First-principles data

1. clean C54 TiSi₂(001) surface, surface Ti atom (bonded to H and 8 Si, and to C of the adsorbate; 0.1 Å above the adsorbate-free surface's top heavy atom) beside intact adsorbed InMe3, coverage 0.64 per nm²: r2SCAN ΔSCF on r2SCAN+rVV10 geometries (remark: its lab check passed, but had no case like this; the thin slab distorts; the surface is metastable, as it has a lower form; its calibration, in a metal, may not carry over; at best metastable, as a reacted form is lower) Ti 2p3/2 core-level binding energy relative to E_F (calibrated against one experimental peak) 454.14 eV
2. metal-insulator-metal stack (amorphous HfO₂, TiN(001) electrodes), Ti atom (bonded to 5 N at 2.03 to 2.14 Å; 2.1 Å from the defect's centre; in the electrode's outer plane) at an O vacancy (2.0 Å into the amorphous HfO2 from the electrode's outer plane) in a stack: LAK ΔSCF on r2SCAN geometries (remark: atoms' shifts narrowly missed their lab check; one small model of the interface; the stack has a lower, rebuilt form) Ti 2p3/2 core-level binding energy referenced to E_F and calibrated against one experimental peak 454.73 eV, Ti 2p XPS chemical shift from the mean line of the electrode interior in the defect-free stack -0.32 eV